Relaxed structures from a DFT study of COOH adsorbed on Mo(110) precovered with 3.6 PF3 per nm²

They can include metastable forms and reference structures, such as a clean host or a free molecule. Learned potentials proposed many of the starting structures, and made any amorphous part.

A slab (CF12HMo64O2P4), relaxed in rev-vdW-DF2 with the first 32 atoms held:
84
Lattice="10.9074 0 0 -3.6358 10.2836 0 0 0 22.5" pbc="T T F"
Mo 0 0 6
Mo 2.727 0 6
Mo 5.454 0 6
Mo 8.181 0 6
Mo -0.909 2.571 6
Mo 1.818 2.571 6
Mo 4.545 2.571 6
Mo 7.272 2.571 6
Mo -1.818 5.142 6
Mo 0.909 5.142 6
Mo 3.636 5.142 6
Mo 6.363 5.142 6
Mo -2.727 7.713 6
Mo 0 7.713 6
Mo 2.727 7.713 6
Mo 5.454 7.713 6
Mo 0.909 1.285 8.226
Mo 3.636 1.285 8.226
Mo 6.363 1.285 8.226
Mo 9.089 1.285 8.226
Mo 0 3.856 8.226
Mo 2.727 3.856 8.226
Mo 5.454 3.856 8.226
Mo 8.181 3.856 8.226
Mo -0.909 6.427 8.226
Mo 1.818 6.427 8.226
Mo 4.545 6.427 8.226
Mo 7.272 6.427 8.226
Mo -1.818 8.998 8.226
Mo 0.909 8.998 8.226
Mo 3.636 8.998 8.226
Mo 6.363 8.998 8.226
Mo 0.002 0.023 10.439
Mo 5.449 0 10.412
Mo 1.803 2.563 10.44
Mo 5.441 7.697 10.447
Mo 4.517 10.249 10.428
Mo 2.733 0 10.482
Mo -0.913 2.583 10.476
Mo 4.547 2.572 10.494
Mo 7.294 2.583 10.459
Mo -1.805 5.133 10.493
Mo 0.922 5.146 10.465
Mo 6.378 5.13 10.479
Mo 3.649 5.156 10.453
Mo -2.726 7.713 10.478
Mo -0.006 7.703 10.457
Mo 2.711 7.714 10.476
Mo 0.903 1.289 12.613
Mo 3.607 1.288 12.614
Mo 6.357 1.276 12.649
Mo 5.497 3.854 12.629
Mo 1.84 6.431 12.614
Mo 4.545 6.426 12.592
Mo 7.296 6.409 12.614
Mo -0.897 6.47 12.62
Mo -1.843 9.038 12.606
Mo 3.626 9.002 12.611
Mo 6.327 8.989 12.647
Mo 9.08 1.274 12.664
Mo 0.034 3.824 12.674
Mo 2.7 3.876 12.66
Mo 8.178 3.908 12.688
Mo 0.887 8.955 12.672
O 9.598 3.63 14.342
C 9.799 2.289 14.382
P 0.168 8.28 14.79
P 6.272 8.257 14.856
P 6.42 1.213 15.016
P 2.927 3.953 15.006
F -0.536 6.779 14.995
F 7.256 7.111 15.42
F 4.956 7.64 15.526
H 10.28 0.936 15.644
O 10.226 1.917 15.591
F -1.001 9.027 15.601
F 4.368 4.141 15.668
F 7.222 0.078 15.795
F 5.064 1.055 15.832
F 6.997 2.44 15.837
F 2.207 5.098 15.839
F 2.456 2.735 15.902
F 1.139 8.116 16.035
F 6.588 9.299 16.05

A slab (CF12HMo64O2P4), relaxed in rev-vdW-DF2 with the first 32 atoms held:
84
Lattice="10.9074 0 0 -3.6358 10.2836 0 0 0 22.5" pbc="T T F"
Mo 0 0 6
Mo 2.727 0 6
Mo 5.454 0 6
Mo 8.181 0 6
Mo -0.909 2.571 6
Mo 1.818 2.571 6
Mo 4.545 2.571 6
Mo 7.272 2.571 6
Mo -1.818 5.142 6
Mo 0.909 5.142 6
Mo 3.636 5.142 6
Mo 6.363 5.142 6
Mo -2.727 7.713 6
Mo 0 7.713 6
Mo 2.727 7.713 6
Mo 5.454 7.713 6
Mo 0.909 1.285 8.226
Mo 3.636 1.285 8.226
Mo 6.363 1.285 8.226
Mo 9.089 1.285 8.226
Mo 0 3.856 8.226
Mo 2.727 3.856 8.226
Mo 5.454 3.856 8.226
Mo 8.181 3.856 8.226
Mo -0.909 6.427 8.226
Mo 1.818 6.427 8.226
Mo 4.545 6.427 8.226
Mo 7.272 6.427 8.226
Mo -1.818 8.998 8.226
Mo 0.909 8.998 8.226
Mo 3.636 8.998 8.226
Mo 6.363 8.998 8.226
Mo 0.013 0.016 10.444
Mo 4.542 2.578 10.422
Mo 0.912 5.128 10.45
Mo 6.379 5.161 10.446
Mo 2.738 7.719 10.437
Mo 5.443 7.697 10.445
Mo 4.531 10.25 10.419
Mo 5.44 0.007 10.481
Mo 1.826 2.58 10.473
Mo 7.268 2.556 10.493
Mo 9.992 2.572 10.477
Mo -1.816 5.135 10.493
Mo 3.638 5.142 10.495
Mo -2.729 7.715 10.47
Mo 0.006 7.71 10.483
Mo -0.919 10.271 10.459
Mo 0.881 1.285 12.621
Mo 6.363 1.27 12.627
Mo 9.09 1.291 12.639
Mo 0.042 3.808 12.648
Mo 5.467 3.839 12.639
Mo 1.825 6.412 12.645
Mo 4.551 6.428 12.647
Mo 7.266 6.423 12.608
Mo -0.937 6.47 12.607
Mo -1.818 9.015 12.636
Mo 0.957 9.014 12.611
Mo 3.631 9.009 12.583
Mo 3.589 1.242 12.672
Mo 2.678 3.842 12.652
Mo 8.181 3.933 12.681
Mo 6.318 8.969 12.655
O 9.562 3.695 14.341
C 9.452 2.358 14.438
P 2.912 0.54 14.791
P 6.013 8.26 14.846
P 1.065 6.453 14.854
P 5.616 3.499 14.963
F -1.421 9.318 15.006
F -0.572 6.458 15.067
F 4.831 7.221 15.267
F 6.231 2.125 15.522
F 1.746 1.276 15.616
O 9.526 1.967 15.701
F 7.135 7.535 15.72
H 9.42 0.99 15.758
F 4.334 3.508 15.901
F 6.507 4.462 15.855
F 1.328 5.284 15.89
F 1.338 7.656 15.851
F 3.888 0.367 16.032
F 5.639 9.34 16.003

A slab (CF12HMo64O2P4), relaxed in rev-vdW-DF2 with the first 32 atoms held:
84
Lattice="10.9074 0 0 -3.6358 10.2836 0 0 0 22.5" pbc="T T F"
Mo 0 0 6
Mo 2.727 0 6
Mo 5.454 0 6
Mo 8.181 0 6
Mo -0.909 2.571 6
Mo 1.818 2.571 6
Mo 4.545 2.571 6
Mo 7.272 2.571 6
Mo -1.818 5.142 6
Mo 0.909 5.142 6
Mo 3.636 5.142 6
Mo 6.363 5.142 6
Mo -2.727 7.713 6
Mo 0 7.713 6
Mo 2.727 7.713 6
Mo 5.454 7.713 6
Mo 0.909 1.285 8.226
Mo 3.636 1.285 8.226
Mo 6.363 1.285 8.226
Mo 9.089 1.285 8.226
Mo 0 3.856 8.226
Mo 2.727 3.856 8.226
Mo 5.454 3.856 8.226
Mo 8.181 3.856 8.226
Mo -0.909 6.427 8.226
Mo 1.818 6.427 8.226
Mo 4.545 6.427 8.226
Mo 7.272 6.427 8.226
Mo -1.818 8.998 8.226
Mo 0.909 8.998 8.226
Mo 3.636 8.998 8.226
Mo 6.363 8.998 8.226
Mo 0.013 0.016 10.444
Mo 4.542 2.578 10.421
Mo 0.912 5.129 10.45
Mo 6.379 5.161 10.446
Mo 2.739 7.719 10.437
Mo 5.443 7.698 10.445
Mo 4.531 10.25 10.419
Mo 5.44 0.007 10.481
Mo 1.826 2.58 10.473
Mo 7.269 2.557 10.493
Mo 9.992 2.572 10.477
Mo -1.816 5.135 10.493
Mo 3.638 5.143 10.495
Mo -2.729 7.715 10.47
Mo 0.006 7.71 10.483
Mo -0.919 10.271 10.46
Mo 0.881 1.286 12.621
Mo 6.363 1.271 12.627
Mo 9.09 1.292 12.64
Mo 0.042 3.809 12.648
Mo 5.468 3.839 12.639
Mo 1.825 6.413 12.645
Mo 4.55 6.429 12.646
Mo 7.266 6.423 12.609
Mo -0.936 6.471 12.607
Mo -1.818 9.016 12.636
Mo 0.957 9.014 12.611
Mo 3.631 9.01 12.583
Mo 3.59 1.243 12.672
Mo 2.678 3.843 12.652
Mo 8.181 3.933 12.681
Mo 6.319 8.97 12.655
O 9.562 3.697 14.34
C 9.456 2.36 14.438
P 2.916 0.542 14.791
P 6.017 8.265 14.848
P 1.065 6.454 14.854
P 5.605 3.517 14.967
F -1.418 9.32 15.007
F -0.571 6.46 15.067
F 4.832 7.234 15.274
F 6.225 2.154 15.543
F 1.751 1.278 15.619
O 9.536 1.97 15.701
F 7.139 7.537 15.718
H 9.434 0.993 15.76
F 4.316 3.525 15.895
F 6.483 4.495 15.857
F 1.328 5.285 15.89
F 1.34 7.656 15.852
F 3.893 0.368 16.031
F 5.652 9.349 16.005

A slab (CF12HMo64O2P4), relaxed in rev-vdW-DF2 with the first 32 atoms held:
84
Lattice="10.9074 0 0 -3.6358 10.2836 0 0 0 22.5" pbc="T T F"
Mo 0 0 6
Mo 2.727 0 6
Mo 5.454 0 6
Mo 8.181 0 6
Mo -0.909 2.571 6
Mo 1.818 2.571 6
Mo 4.545 2.571 6
Mo 7.272 2.571 6
Mo -1.818 5.142 6
Mo 0.909 5.142 6
Mo 3.636 5.142 6
Mo 6.363 5.142 6
Mo -2.727 7.713 6
Mo 0 7.713 6
Mo 2.727 7.713 6
Mo 5.454 7.713 6
Mo 0.909 1.285 8.226
Mo 3.636 1.285 8.226
Mo 6.363 1.285 8.226
Mo 9.089 1.285 8.226
Mo 0 3.856 8.226
Mo 2.727 3.856 8.226
Mo 5.454 3.856 8.226
Mo 8.181 3.856 8.226
Mo -0.909 6.427 8.226
Mo 1.818 6.427 8.226
Mo 4.545 6.427 8.226
Mo 7.272 6.427 8.226
Mo -1.818 8.998 8.226
Mo 0.909 8.998 8.226
Mo 3.636 8.998 8.226
Mo 6.363 8.998 8.226
Mo 3.643 5.166 10.448
Mo 5.437 7.682 10.435
Mo 7.25 10.255 10.379
Mo 2.717 0.004 10.481
Mo 8.17 0.004 10.49
Mo 1.818 2.575 10.453
Mo 4.547 2.569 10.499
Mo 7.287 2.584 10.457
Mo 9.998 2.562 10.484
Mo -1.807 5.129 10.472
Mo 0.892 5.126 10.455
Mo 6.373 5.143 10.475
Mo -2.717 7.706 10.484
Mo 0.017 7.727 10.456
Mo 2.734 7.726 10.46
Mo 1.792 10.274 10.452
Mo 0.89 1.264 12.566
Mo 9.096 1.296 12.645
Mo 8.21 3.849 12.644
Mo 2.738 3.869 12.609
Mo 5.483 3.901 12.61
Mo 4.584 6.437 12.622
Mo 7.276 6.454 12.609
Mo -1.795 9.005 12.622
Mo 0.891 9.027 12.617
Mo 3.613 9.017 12.607
Mo 6.389 9.006 12.609
Mo 3.648 1.309 12.694
Mo 6.368 1.29 12.669
Mo -0.001 3.876 12.692
Mo -0.935 6.383 12.716
Mo 1.833 6.439 12.65
C 1.463 2.501 14.153
O 2.781 2.643 14.384
P -1.746 5.763 14.808
P 2.594 6.525 14.841
P 6.013 1.9 14.897
P 6.402 9.588 14.878
O 0.625 3.231 14.985
F 8.525 4.245 15.047
F 5.492 3.441 15.139
F 4.208 6.357 15.119
F 9.575 0.814 15.26
H 1.144 3.897 15.506
F 7.947 6.483 15.578
F 4.927 1.212 15.827
F 2.437 7.786 15.795
F -3.184 9.606 15.762
F 5.479 8.868 15.947
F 7.15 1.973 15.994
F 2.188 5.438 15.966
F -0.806 5.677 16.097
